InGa2Sb3 (space group Imm2) (-1% biaxial strain in the (001) plane) was studied in PBE+D3(BJ), where its energy relative to the unstrained structure equals 1.406 meV per atom and its ⟨σ_∥⟩ (tension positive) equals -0.724 GPa.
cubic HgMn (space group Pm-3m) (same cell size and shape as MnPd) was studied in r²SCAN, where its net spin moment equals 1.92 μ_B/atom.
Within DFT-LDA, AgSbCl4 (space group P3m1) is found to have a volume of 24.0 Å^3/atom.
ScInN2 (space group R-3m) was studied in GGA-PBE, where its reciprocal of the direction-averaged inverse hole effective mass equals 0.419 m0.
Within HSE06@PBE, Sn2SSe3 (space group P3m1) is found to have a computed energy band gap of 1.14 eV.
Within DFT-LDA, orthorhombic CoIrRuTa (space group Pmmm) (under uniaxial strain of +1.6% in the [100] direction) is found to have a volume of 13.4 Å^3/atom.
Within GGA-PBEsol, monoclinic BaBiO3 (space group C2/m) (+2.4% biaxial strain in the (010) plane) is found to have a near-Fermi-level density of states (DOS, window half-width ≈ 0.2 eV) of 0.036 states/eV per atom, an energy relative to the unstrained structure of 11.43 meV per atom and a ⟨σ_∥⟩ (tension positive) of 4.702 GPa.
tetragonal Ba2Na2H3F3 (space group P-4m2) (at 12 GPa) was studied in GGA-PBEsol, where its average electron effective mass equals 0.91 m0.
Within GGA-PBEsol, tetragonal Pd3MoW2Si3 (space group I4mm) is found to have a ΔH_f of -0.10 eV per atom.
Within GGA-PBEsol, rhombohedral Sc2Zn2CdO6 (space group R3m) is found to have a reciprocal of the direction-averaged inverse hole effective mass of 0.814 m0.
tetragonal Al3Cu2Ir (space group P4/mmm) was studied in GGA-PBEsol, where its bulk modulus K equals 160 GPa.
hexagonal BiLiO2 (space group P63/mmc) was studied in SevenNet-l3i5 (machine-learned potential), where its G_VRH equals 16.09 GPa, its E_Hill equals 45.33 GPa, its elastic tensor component C11 equals 119.4 GPa, its elastic tensor component C12 equals 55.11 GPa, its elastic tensor component C13 equals 55.39 GPa and its elastic tensor component C33 equals 186.5 GPa.
trigonal Cu2Co2PtIr (space group P3m1) (under uniaxial strain of +1% in the [0001] direction) was studied in DFT-LDA, where its net spin moment equals 0.60 μ_B/atom.
Within GGA-PBE, Li2Fe3TeO8 (space group P63mc) (+0.75% biaxial strain in the (0001) plane) is found to have a spin polarization around the Fermi energy of -37.54 %, a maximum site-projected spin moment of 3.800 μB, an energy relative to the unstrained structure of 0.392 meV per atom and a ⟨σ_∥⟩ (tension positive) of 1.394 GPa.
Experimentally, RbBr (Fm-3m) has a band gap of 7.7 eV (single crystal). rock-salt RbBr was studied in HSE, where its computed energy band gap equals 5.41 eV.
Within DFT-LDA, trigonal Ge2SSe3 (space group P3m1) is found to have a volume of 20.9 Å^3/atom.
Within SCAN, cubic CdCu2Zr (space group Fm-3m) is found to have a ΔH_f of -0.23 eV per atom.
Within GGA-PBEsol, Li2NbAsO6 (space group R3) (-1.5% uniaxial strain along [0001]) is found to have a volume of 10.2 Å^3/atom.
Within DFT-LDA, BaSnSO6 (space group F-43m) is found to have a bulk modulus K of 152 GPa.
rhombohedral NbTaLi2O6 (space group R3) was studied in GGA-PBEsol, where its computed energy band gap equals 3.48 eV.
Within PBE0, zinc-blende SiGe ((001) biaxial strain, ε = +0.5%) is found to have a computed minimum direct band gap of 3.301 eV.
Measurements on SnCdAs2 (chalcopyrite, I-42d) find a band gap of 0.26 eV. tetragonal SnCdAs2 (space group P-4m2) was studied in HSE, where its computed energy band gap equals 0.00 eV.
Within SevenNet-0 (machine-learned potential), tetragonal Nb2Se5 (space group I4/mmm) is found to have a lowest q = 0 optical phonon frequency ν_opt (minus sign if imaginary) of -64.04 1/cm.
Within HSEsol, tetragonal Ti2ZrPb3O9 (space group P4mm) is found to have a computed energy band gap of 2.76 eV.